* gas-phase dissociative electron attachment e⁻ + Ru(CO)(NH3) → Ru(NH3)⁻ (as loosely held pieces) + CO: PBE0-D3(BJ)//ωB97X-D3(BJ) (remark: not checked against measurements) thermochemical threshold energy at 0 K 2.32 eV
* a-InGaZnO4 obtained at a quenching rate of 3 K ps⁻¹, O atom (bonded to 2 In and 1 Zn; 3.63 Å from the defect) at an O vacancy (charge +2; the missing O was bonded to 1 Ga and 2 Zn; nearest metals Ga at 2.0 Å, Zn at 2.1 Å, Zn at 2.7 Å, Ga at 3.1 Å and Ga at 3.1 Å): r2SCAN (remark: not checked against measurements; a learned potential made the glass; the structure isn't a minimum in HSE06; includes a lasting rearrangement of the glass; without the cell's charged background, about 0.2 eV higher per unit of positive charge; with the core hole its sign may differ) initial-state O 1s binding-energy shift (relative to its element's mean in the defect-free film) -0.41 eV, initial-state O 1s binding-energy shift (relative to the same atom without the defect) -0.43 eV